rev-vdW-DF2 run on CHOH on Ru(0001) at an initial Cp coverage of 1.9 nm⁻², lateral cell area: 1.59 nm² (remark: an adsorbed state may be short-lived) finished: closest C(ads)–Ru(surf) contact = 2.06 Å, closest O(ads)–Ru(surf) contact = 2.24 Å, r(C–H) within the adsorbate = 1.11 Å, r(C–O) within the adsorbate = 1.49 Å, r(O–H) within the adsorbate = 0.98 Å
r2SCAN+rVV10 run on pyrrole adsorbed on bare RuO2(110), coverage 0.85 per nm², intact (remark: the slab's magnetism is unchecked; the slab's magnetism is probably much exaggerated) finished: shortest bond length between an C atom of the adsorbate and an Ru atom of the surface = 2.32 Å, shortest bond length between an N atom of the adsorbate and an Ru atom of the surface = 2.27 Å, shortest bond length between an C atom of the adsorbate and an O atom of the surface = 1.38 Å, largest change in C–C bond distance upon adsorption = 0.237 Å, largest adsorption-induced change in C-N bond length = 0.182 Å, largest adsorption-induced change in C-H bond length = 0.019 Å
rev-vdW-DF2 run on CoCp2 adsorbed on bare RuAl(110), molecular adsorbate, areal density 1.00 nm⁻² (remark: partly dissociated, with a bond stretched by over 18%; at best metastable, as a reacted form is lower in r2SCAN+rVV10) finished: shortest bond length between an C atom of the adsorbate and an Ru atom of the surface = 2.13 Å